## amorphous In-Ga mixed oxide with a molar In-to-Ga ratio of 1:5, Ga atom (bonded to 5 O; 2.76 Å from the defect) at an O vacancy (charge 0; the missing O was bonded to 3 Ga; nearest metals Ga at 1.4 Å, Ga at 1.6 Å, Ga at 2.8 Å, Ga at 3.2 Å and Ga at 3.4 Å)
HSE06 on r²SCAN geometries results
remark: such values missed their lab check; a learned potential made the glass
C_Q (e²qQ/h) of ⁷¹Ga: 21.0 MHz

## amorphous Ga-Zn oxide (Ga:Zn = 1:1), Ga atom (bonded to 4 O; 3.26 Å from the defect) at an O vacancy (charge 0; the missing O was bonded to 4 Zn; nearest metals Zn at 1.8 Å, Zn at 1.8 Å, Zn at 1.9 Å, Zn at 3.0 Å and Ga at 3.3 Å)
LAK on r²SCAN geometries results
remark: such values missed their lab check; a learned potential made the glass
C_Q (e²qQ/h) of ⁷¹Ga: -9.9 MHz

## amorphous In-Ga mixed oxide with a molar In-to-Ga ratio of 1:2, Ga atom (bonded to 6 O at 1.89 to 2.25 Å), pristine, quenched model 3
r²SCAN with semicore states results
remark: such values missed their lab check; a learned potential made the glass
C_Q (e²qQ/h) of ⁷¹Ga: 19.0 MHz

## amorphous Ga-Zn oxide (Ga:Zn = 2:1), Ga atom (bonded to 4 O; 3.74 Å from the defect) at an O vacancy (charge +2; the missing O was bonded to 2 Ga and 1 Zn; nearest metals Ga at 1.9 Å, Ga at 2.0 Å, Zn at 2.0 Å, Zn at 3.2 Å and Ga at 3.3 Å)
LAK on r²SCAN geometries results
remark: such values missed their lab check; a learned potential made the glass; includes a lasting rearrangement of the glass
C_Q (e²qQ/h) of ⁷¹Ga: 12.1 MHz